DFT results

[DFT-PBEsol] HfTiSi2 [#166], (11-20)-oriented surface, 7.6 Å thin film: work function = 4.3 eV
[DFT-PBEsol] Hf2CSi [Pmn21], (100) surface, 8.0 Å film: work function = 4.0 eV